Computed values

## TaTi₂C₂Si (P6̄m2), [112̄0] axis strained uniaxially by +1.6%
LAK results
average DOS within approximately ±0.4 eV of the Fermi level: 0.343 states/eV per atom

## titanium phosphide (TiP) (Fm3̄m), initial structure: rock salt
LDA results
average DOS within approximately ±0.4 eV of the Fermi level: 0.597 states/eV per atom
structural energy difference relative to the P63/mmc form: -56.24 meV/atom

## E-phase TiNiSi, (001) in-plane biaxial strain of -1%
GGA-PBEsol results
average DOS within approximately ±0.4 eV of the Fermi level: 0.514 states/eV per atom
strain energy per atom: 2.858 meV/atom
mean biaxial stress (tension positive): -3.611 GPa

## ZnBi (Pbca), (001) in-plane biaxial strain of +3%
GGA-PBEsol results
average DOS within approximately ±0.4 eV of the Fermi level: 0.174 states/eV per atom
strain energy per atom: 10.27 meV/atom
mean biaxial stress (tension positive): 2.005 GPa

## TiNbCo4 (R-3m), +1.5% shear strain between [1-100] and [0001]
r²SCAN results
average DOS within approximately ±0.4 eV of the Fermi level: 1.328 states/eV per atom
strain energy per atom: 0.952 meV/atom
shear component of the stress tensor: 1.659 GPa

## Zn₃O₄ (Fd3̄m), same cell size and shape as Ni₃O₄
PBE+U results
average DOS within approximately ±0.4 eV of the Fermi level: 0.764 states/eV per atom

## ZrTiV4Si12 (P2), +2.25% shear strain between [100] and [010]
r²SCAN results
average DOS within approximately ±0.4 eV of the Fermi level: 0.336 states/eV per atom
strain energy per atom: 2.638 meV/atom
shear component of the stress tensor: 2.815 GPa

## NbVN₂ (P6̄), (0001) in-plane biaxial strain of -1.5%
revPBE results
average DOS within approximately ±0.4 eV of the Fermi level: 0.154 states/eV per atom

## spinel mercury chromium sulfide
GGA-PBEsol results
remark: doubtful
average DOS within approximately ±0.4 eV of the Fermi level: 0.085 states/eV per atom
spin polarization P close to the Fermi level: 55.23 %

## W3MoGe2Si6 (C2/m), -2% biaxial strain in the (100) plane
r²SCAN results
average DOS within approximately ±0.4 eV of the Fermi level: 0.119 states/eV per atom
strain energy per atom: 19.27 meV/atom
mean biaxial stress (tension positive): -11.54 GPa

## ordered WGe₀.₅Si₀.₅O₄ (Pmmm)
GGA-PBEsol results
average DOS within approximately ±0.4 eV of the Fermi level: 0.325 states/eV per atom

## ordered NaMnP₀.₅As₀.₅ (P4mm), opposite spins on successive (001) layers
revPBE results
average DOS within approximately ±0.4 eV of the Fermi level: 0.529 states/eV per atom
maximum local spin moment: 1.610 Bohr magnetons